Calculated properties

amorphous SiO2 with 4.1 F per nm², etch step (*O)3SiF + H2O(g) → (*O)2SiF(OH) + *OH (H2O breaking the Si-O back bond), at the Si that starts bonded to F at 1.56, O at 1.61, O at 1.62 and O at 1.64 Å, whose 1.62 Å bond breaks, 1.45 nm² cell | r2SCAN+rVV10 (remark: one patch of a glass that a learned potential made; one site of one small amorphous model; the surface is metastable, as it has a lower form) | Si-O distance at the transition state (a bond that the reaction forms) 1.79 Å | O-H distance at the transition state (a bond that the reaction forms) 1.43 Å | oxygen–hydrogen separation in the transition state for the bond that breaks 1.06 Å | silicon–oxygen separation in the transition state for the bond that breaks 2.09 Å | ν_imag(TS) (lower bound) 413 cm⁻¹